Simulation summary

* Cs$_4$Se$_2$Te$_3$S (No. 1): MACE-MPA-0 (machine-learned potential) Voigt–Reuss–Hill shear modulus 4.36 GPa, Hill-averaged Young's modulus 11.35 GPa, frequency of the highest optical mode at Γ in the computed cell 335.0 cm^-1, E$_{mix}$ (ref. Cs$_2$SeS$_2$ and Cs$_2$SeTe$_2$, both Cmc21) 5.235 meV per atom, polycrystalline Poisson's ratio ν (Hill average) 0.302, speed of sound (longitudinal, polycrystalline) 1.958 km s⁻¹